Simulation summary

Zr4AuC2As in P-6m2 / r²SCAN / resistivity–mean free path product along the worst axis 101 ×10⁻¹⁶ Ω m²